Computed values

Compound; Space group; Case; Functional; Remark; Specific surface energy [J m⁻²]
FeCo4; I4/m; (101) surface, 7.6 Å film; PET-OMat-S (machine-learned potential); -; 2.56
SrLaSi4; I-4m2; (100) surface, 6.6 Å film; PBEsol; -; 1.06
Cr5Fe3; Cmmm; (010) surface, 5.9 Å film; SevenNet-l3i5 (machine-learned potential); -; 3.54
trigonal Ta2VO6; P-31m; (11-20) face, 10.3 Å film; PBEsol+U; doubtful: it includes the strain energy of another functional's geometry; 1.43
orthorhombic Pt5Pd4; Immm; (001) face, 5.8 Å film; EAM (force field); -; 2.13
MgLaNiAl; Cmc21; (110) surface, 7.9 Å film; r²SCAN+rVV10; -; 1.44
tetragonal LaRhSb2; P4/nmm; (100) face, 13.1 Å film; PBEsol; -; 0.89
orthorhombic Ni3Cu; Imm2; (100) face, 3.7 Å film; EAM (force field); -; 3.21